Computed values

Formula; Symmetry; Case; Theory; Remark; Result
zinc-blende InP; F-43m; vacancy on P's site, charge +3; HSE06; "a lower structure may have been missed; this charge state may not be the stable one"; indium–vacancy separation for the 4 closest indium atoms 3.13 Å
InN; -; nitrogen monovacancy (V_N), charge state +3; HSE06; "a lower structure may have been missed; this charge state may not be the stable one"; "indium–vacancy separation for the 3 closest indium atoms 2.54 Å; vacancy–In distance (4th nearest In atom) 2.65 Å"